Formula & Case & Functional & Number of gauche bonds in the tails [per cell] & Mean number of bonds to the surface [per molecule] & Mean bond length from the molecule's N to the surface's Pt [Å] \\
\hline
unmodified platinum (111) & ordered monolayer of the amine C12H27N (R-NH2 → RNH2*, R = dodecyl), packing density 4.28 molecules/nm², 2 per supercell & rev-vdW-DF2 & 0 & 1 & 2.17 \\